Simulation summary

formula; space group; system; functional; remark; result
ilmenite-type MnGeO3; R-3; -1% uniaxial strain along [0001]; rigid-ion Morse (force field); -; "elastic strain energy 0.774 meV atom⁻¹; uniaxial stress σ (positive in tension) -2.361 GPa"
trigonal PdTe2; No. 164; under 2 GPa; DFT-PBE; -; "DOS near EF (about ±0.2 eV) 0.486 states/eV per atom; mean carrier speed at the Fermi energy 6.662 10⁵ m/s"
rhombohedral BiAl3O6; No. 146; -; BLYP; -; CBM effective mass 0.67 m₀
trigonal NiPt3Al6; No. 156; -; PET-OMat-S (machine-learned potential); -; single-crystal elastic constant C44 78.13 GPa
monoclinic In2SbBi; No. 11; -; PW91; -; DOS near EF (about ±0.2 eV) 0.274 states/eV per atom
trigonal K3ClBr2; No. 156; P3m1 ordered phase, 31% dissimilar pairs; PBEsol+D3; doubtful: it includes the strain energy of another functional's geometry; energy relative to the P-6m2 ordering with 38% unlike pairs 1.023 meV atom⁻¹
hexagonal MnFe2Pt; No. 187; -; DFT-PBE; doubtful; E_f 0.05 eV atom⁻¹
AgFeC2O6; R-3; -3% uniaxial strain along [0001], other dimensions held; DFT-r2SCAN; not the ground state; theoretical band gap 0.79 eV